First-principles data

DFT-PBEsol gives a random distribution of Ge on the Al sublattice of ruthenium monoaluminide (Pm-3m, cubic) (24% of Al sites, equivalent to 11.8 per 100 total lattice sites) a typical distance from Ge to the nearest Ge of 3.08 Å, a typical distance from Ge to the nearest Al of 2.97 Å, a typical distance from Ge to the nearest Ru of 2.53 Å, a typical distance from Al to the nearest Al of 2.93 Å, a typical distance from Al to the nearest Ru of 2.56 Å and a typical distance from Ru to the nearest Ru of 2.94 Å.